First-principles data

## amorphous InGaZnO4, O atom (bonded to 3 In and 1 Ga; to 2 In and 1 Ga without the defect; 3.14 Å from the defect) at an O vacancy holding two H (charge 0; as one H on metal and a hydroxyl; the missing O was bonded to 3 In; nearest metals In at 2.0 Å, In at 2.1 Å, In at 2.3 Å, Zn at 3.0 Å and Zn at 3.2 Å)
LAK on r2SCAN geometries results
remark: such values missed their lab check; a learned potential made the glass; it may ionize in a larger cell; includes a lasting rearrangement of the glass
C_Q(¹⁷O): -1.55 MHz

## gaseous InHI2, name: hydridodiiodoindium
binary-encounter-Bethe (BEB) theory on Hartree-Fock orbitals with an ωB97M-V threshold results
remark: not checked against measurements
electron-impact TICS at 10 eV: 0.121 Å²
electron-impact TICS at 12 eV: 1.53 Å²
electron-impact TICS at 15 eV: 4.40 Å²
electron-impact TICS at 20 eV: 8.14 Å²
electron-impact TICS at 30 eV: 12.1 Å²
electron-impact TICS at 50 eV: 14.4 Å²

## amorphous In-Ga-Zn oxide (In:Ga:Zn = 2:2:1), Ga atom (bonded to 4 O; 2.85 Å from the defect) at interstitial H (charge +1; as a hydroxyl; nearest metals Ga at 2.3 Å, Zn at 2.6 Å, Ga at 2.9 Å, In at 3.1 Å and Ga at 3.2 Å)
HSE06 on r2SCAN geometries results
remark: such values missed their lab check; a learned potential made the glass; includes a lasting rearrangement of the glass
⁷¹Ga quadrupole coupling constant (C_Q): -19.6 MHz

## the reaction MoO(OH)* + H* → MoO* + H2O* on Mo(110)
r2SCAN+rVV10//rev-vdW-DF2 results
remark: this method puts whole depositions too far uphill
reaction energy E$_{rxn}$, non-interacting separate adsorbates: 1.68 eV

## gas-phase dissociative ionization e⁻ + Hf(NH2)2(NMe2)2 → Hf(NH2)2(NMe2)⁺ + NMe2 + 2 e⁻
r2SCAN-D4//ωB97X-D3(BJ) results
remark: not checked against measurements
thermodynamic threshold (T = 0 K): 9.42 eV

## monoclinic arsenic tritelluride, Na atom occupying an As lattice site, 4i lattice site, nearest-neighbour shell of 3 Te atoms, mean separation 2.66 Å
r2SCAN+rVV10 with HSE06 band edges results
remark: a lower state may be missing; spin-orbit coupling matters here, and is left out; this method missed its lab check
E(0/2−) - E$_{VBM}$: 0.21 eV
E$_{CBM}$ - E(0/2−): 0.55 eV

## polar orthorhombic (Pca21) ZrO2 with Ti on 3.12% of the cation sites, stress-free, one quasi-random Zr31TiO64 cell, uniform polarization reversal with the polar and spacer layers swapping roles
r2SCAN+rVV10 results
average displacement of the anions with respect to the cations: 0.569 angstrom
anion effective charge Z$_{eff}$ averaged over its displacement: -1.97 e

## diamond cubic Si (space group Fd-3m), As on Si's site next to interstitial F, charge +1, spin 1/2, about Cs symmetry, nucleus: As with 4 Si at 2.39 to 2.42 Å, part of the defect, 2.4 Å from the atom with the most spin
HSE06 results
remark: this charge is never the stable one; probably depends on the cell's size; the isotropic part lacks core polarization; in a test radical the isotropic part was over 25% off the all-electron value
⁷⁵As hyperfine principal component A$_{1}$ (ordered by increasing magnitude): 475 MHz
⁷⁵As A-tensor principal value (second largest in magnitude): 476 MHz
⁷⁵As principal hyperfine coupling constant of largest magnitude: 500 MHz